| Crystal | Space group | Method | Formation enthalpy [eV atom⁻¹] |
|---|---|---|---|
| Ni12Li2P7 | P-6 | r2SCAN+rVV10 | -0.61 |
| YNi5Ge3 | Pnma | r2SCAN | -0.52 |
| Mn2CaF10 | C2 | HSE06 | -2.77 |
| PdK2Te2 | Immm | r2SCAN | -0.95 |
| Rh8TmCa3 | R3m | r2SCAN | -0.55 |
| Ta6W5Ru | Immm | r2SCAN | -0.19 |
| KAg2NbSe4 | Ama2 | r2SCAN+rVV10 | -0.73 |
| V4Sr4O11 | Cmmm | r2SCAN | -2.95 |
| PaCs2F6 | Cmcm | r2SCAN | -3.71 |
| Ni3FeMo6N2 | P2_1 | r2SCAN | -0.23 |
| Sr2SCl2 | P-3m1 | HSE06+D3 | -2.65 |
| rorisite (CaClF) | P4/nmm | r2SCAN | -3.52 |